Computed values

According to PBEsol, the band of the symmetric Hf-O stretch of O bonded to two Hf and Mo (mixed with the antisymmetric Mo-F stretch of F bonded to Hf and Mo; Hf-O stretch of OH bonded to two Hf; one mode per cell) at the reacting site before the step O-MoF5* + H2O → O-MoF4(OH)* + HF (earlier: MoF6 binds at O-H and loses F as HF) on OH-covered monoclinic HfO2(-111) (2.3 terminal OH nm⁻², 2.3 bridging OH nm⁻²) (1.3 nm² cell) (remark: other bonds also changed, which the equation doesn't show) has a mean bond length ⟨r⟩ of the stretching bonds of 2.156 Å.

At the harmonic transition-state theory on r²SCAN+rVV10//rev-vdW-DF2 level, the surface reaction Si3H8* → SiH3SiH2SiH2* + H* on CsCl-type RuSi (110), Ru/Si-terminated, carrying 14.4 Si per nm² beforehand (0.97 nm² cell) (remark: the same calculation in rev-vdW-DF2 missed its lab check on clean surfaces' barriers) shows a log10 k_fwd (s⁻¹) at 200 °C of 4.7, a log10 k_fwd (s⁻¹) at 300 °C of 5.9, a log10 k_fwd (s⁻¹) at 400 °C of 6.9 and a base-10 logarithm of the reactive sticking coefficient at 300 °C of -6.5.

At the RPBE//rev-vdW-DF2 level, the reaction Co(tmeda)Cl2* → CoCl2* + tmeda* on Si-terminated CoSi2(111) precovered with 6.1 I per nm² (1.49 nm² cell, tmeda: tetramethylethylenediamine) (remark: an adsorbed state may be short-lived; the layer rearranges into a higher form than its reference, and a lower one may exist; the search may have missed a lower arrangement of the layer; getting through the layer probably has a higher barrier; the reactant is unbound in this method, so this means little) shows a reaction barrier measured from the adsorbed reactant of 1.63 eV.

According to HSE06-D3(BJ)//r²SCAN+rVV10, the ligand transfer F* + SiCl3(CH3) → Cl* + SiFCl2(CH3), which hands Cl to a top Sn atom (originally bonded to 6 F) on SnF4(001) (1.65 nm² cell) (remark: r2SCAN+rVV10 missed its lab check on barriers) has an intrinsic activation energy (relative to the adsorbed reactant) of 0.95 eV, a transition state energy with respect to the separated reactants of 0.59 eV, an activation energy of the reverse reaction, measured from the adsorbed products of 1.87 eV and an effective barrier including desorption, defined as the largest rise from any state to a later state of 0.95 eV.

According to r²SCAN+rVV10, the etch step *Al + *NH + HCl(g) + H2O(g) → *Al-Cl + *NH-H + H2O(g) (HCl splitting its H-Cl bond over Al and NH, with H2O as the proton's relay) on (10-10)-oriented AlN with one Al–OH bond per surface Al and one N–H bond per surface N (0.93 nm² cell) (remark: the surface is metastable, as it has a lower form) has a product Al-Cl bond length (new bond) of 2.30 Å and a product N-H bond length (new bond) of 1.03 Å.

According to HISS + transition-state theory with a kT/h prefactor, a vacant O site near the interface between SiO2 and relaxed Si0.25Ge0.75(001) (0.1 Å into the Si0.25Ge0.75 from interface 1, total charge 0, reaction: Si-Si + HF → Si-F + H-Si) (remark: one path at one site in one model; an end point may not be fully relaxed; not checked against measurements) has a log10 k_f (k_f in s⁻¹, ZPE-corrected) at 125 °C of -10.9, a log10 k_f (k_f in s⁻¹, ZPE-corrected) at 400 °C of -1.0, a log10 of the ZPE-corrected reverse rate constant in s⁻¹ at 125 °C of -11.7 and a log10 of the ZPE-corrected reverse rate constant in s⁻¹ at 400 °C of -1.4.

At the DD-PBE0 on HSE06 geometries level, a Ti–Si defect pair (TiSi–SiN) in beta-Si3N4 (charge +2, spin 3/2, on the N site with 3 Si at a mean 1.74 Å, about Cs symmetry, nucleus: Si with 4 N at 1.71 to 1.78 Å, 3.09 Å from the atom with the most spin, mean of 2 alike) (remark: the ground state is unsure; the isotropic part lacks core polarization) shows an isotropic ²⁹Si hyperfine parameter A_iso of -5.62 MHz and an anisotropic part b of the silicon-29 hyperfine interaction (where A∥ = a + 2b) of -0.39 MHz.

According to rev-vdW-DF2, CH3CH(CH3)OH adsorbed on (111)-oriented rhodium after prior adsorption of 1.9 C₅H₅ groups per nm² (1.57 nm² cell) (remark: this method missed its lab check on clean surfaces) has a surface binding energy of the adsorbate, E_b (negative if bound) of -0.69 eV.